First-principles data

Q: What does HSE06 give for the (100) surface plane of Ge2Si (space group P21) (film thickness: 11.7 Å, termination: H)?
A: The calculated electronic band gap is 1.77 eV.

Q: What does HSE06 give for the (100) surface plane of BIr2Zn2 (space group P4/mbm) (8.5-Å-thick slab)?
A: The calculated electronic band gap is 0.00 eV.

Q: What does HSE06 give for the (100) surface plane of Cu7GaSi2 (space group I4/mmm) (5.9-Å-thick slab)?
A: The calculated electronic band gap is 0.00 eV.

Task: estimate the HSE06 result for the (100) surface plane of ClCuIO2Sr2 (space group I4mm) (9.9-Å-thick slab).
Answer: calculated electronic band gap 0.00 eV